Calculated properties

When LiKSO4 (I-4, no. 82) is calculated with PBEsol+D3 (remark: without LO-TO splitting), the highest zone-center phonon is 1088 cm⁻¹.
We ran DFT-r2SCAN on CaFe2Al3 (P4/mmm) and found that its lowest optical phonon at the zone centre (negative if imaginary) is 113.6 cm⁻¹.
We ran DFT (LDA) on IrPTe (Pca21) (on the lattice of IrAsTe) and found that its computed band gap is 0.8 eV.
We ran SevenNet-l3i5 (machine-learned potential) on AuGaSe2 (I-42m, no. 121) and found that its shear modulus (Hill average) is 6.62 GPa, its Young's modulus (Hill average) is 17.86 GPa, its elastic constant C11 is 39.66 GPa, its elastic constant C12 is 28.62 GPa, its elastic constant C13 is 9.52 GPa and its elastic constant C33 is 21.60 GPa.
We ran r2SCAN+D3(BJ) on In2Ga2S3Se (R3m, no. 160) (under biaxial strain of +2% in the (0001) plane, other dimensions fixed) (remark: without LO-TO splitting) and found that its highest zone-center phonon is 312 cm⁻¹.
We ran GAM on ScTiP (P4/nmm) and found that its volume is 16 Å³ per atom.
We ran HISS+SOC on HfZrCSb (P6_3mc, no. 186) and found that its computed band gap is 0.0 eV.
We ran DFT-r2SCAN on Al2WO6 (P-31m, no. 162) (remark: without LO-TO splitting) and found that its highest zone-center phonon is 879 cm⁻¹.
When Cd3BeS2Te2 (R3m, no. 160) is calculated with DFT-r2SCAN, the hole mass (harmonic mean over directions) is 0.298 m_e.
When Ag3CuAu2Sn2 (Amm2) (on the lattice of Ag3CuNi2Sn2) is calculated with DFT (LDA), the density of states within about 0.2 eV of the Fermi level is 0.243 states/eV per atom.
When Mg4InGaAs2N8 (Pm) (on the lattice of Mg4InGaSb2N8) is calculated with DFT-r2SCAN, the static dielectric constant is 11.
We ran DFT-r2SCAN on ScLiS2 (P3m1, no. 156) and found that its density is 2.463 g/cm³, its mean distance to the nearest neighbour is 2.445 Å, its lattice constant a is 3.733 Å, its lattice constant c is 6.479 Å and its mean distance from the Li site to its 4 nearest neighbours is 2.453 Å.
We ran DFT-PBEsol on Ta2N (ditantalum nitride) (P6_3/mmc, no. 194) (remark: without LO-TO splitting) and found that its highest zone-center phonon is 594 cm⁻¹.
We ran DFT-HSE06 on IrAl3 (P2/c) (on the lattice of AgAl3) and found that its computed band gap is 0.0 eV.
When Cu2CdSnS2Se2 (Fmm2, no. 42) is calculated with HISS, the computed band gap is 1.5 eV.
We ran r2SCAN+SOC on GaAl2BSb4 (Pm) and found that its hole mass (harmonic mean over directions) is 0.118 m_e and its energy of mixing from GaAl3Sb4 and GaB3Sb4 in the Pmm2 structure is 61.40 meV/atom.